Computed values

Formula & Space group & Theory & abs. cross section per particle volume (small sphere in water, 400–700 nm) [μm²/μm³] & abs. cross section per particle volume (small sphere in water, 700–1350 nm) [μm²/μm³] \\
\hline
Sr2Cu4AuGe3 & P-4m2 & r²SCAN & 28 & 5.3 \\
AgCu2 & I4/mmm & r²SCAN & 30 & 1.1 \\
AuPd6Sn & P4/mmm & r²SCAN & 19 & 4.9 \\
Ag3Mg3Sn & P63/m & r²SCAN & 10 & 3.0 \\
Ga3Pt12Si & P4/mmm & r²SCAN & 8.3 & 2.3 \\
ScIrPdSn & F-43m & r²SCAN & 15 & 10 \\
YMgPd4In2 & R-3m & r²SCAN & 28 & 5.2 \\
TiTa4W5 & P4/mmm & r²SCAN & 14 & 4.8 \\
B4Ni2Ti & Immm & r²SCAN & 15 & 3.9 \\
BaCu2Ga & P63/mmc & r²SCAN & 35 & 5.6 \\
ScMgPd4In2 & R-3m & r²SCAN & 24 & 6.5 \\
MgRh8Y3 & R3m & r²SCAN & 15 & 3.0 \\
AgAlTi2 & P4/mmm & r²SCAN & 18 & 7.0 \\
Cu6AuAl & P-6m2 & r²SCAN & 23 & 2.2 \\
Ba2IrRh & Amm2 & r²SCAN & 12 & 5.1 \\
Y2Pd15Ag2 & R-3m & r²SCAN & 17 & 4.8 \\
AuCa8Mg2 & C2/m & r²SCAN & 59 & 5.7 \\
YCuZnGe2 & I-4m2 & r²SCAN & 14 & 6.5 \\
CuRh5Sc2Si2 & P4/mbm & r²SCAN & 16 & 4.0 \\
AgAu5 & Cm & r²SCAN & 32 & 0.90 \\
Ni11Zr9 & I4/m & r²SCAN & 13 & 5.4 \\
Ca2ZnGa7 & P-4m2 & r²SCAN & 9.3 & 5.3 \\
Ca5Ge6Ni6 & Im-3m & r²SCAN & 21 & 8.3 \\
SiZr8 & I4/mmm & r²SCAN & 14 & 4.1 \\
ScSiZn & P63/mmc & r²SCAN & 14 & 4.4 \\
Pd8SSi2 & C2/m & r²SCAN & 18 & 6.3 \\
La2Pt4Zn5 & Fmmm & r²SCAN & 19 & 5.6 \\
Pd5Bi4 & C2/m & r²SCAN & 14 & 4.1 \\
Ca2PdAg & Fm-3m & r²SCAN & 41 & 4.6 \\
CuPdPt6 & P4/mmm & r²SCAN & 12 & 2.1 \\
Pt2ScSrZn2 & P-3m1 & r²SCAN & 20 & 5.7 \\
Mo5Sc & Cmmm & r²SCAN & 9.3 & 3.2 \\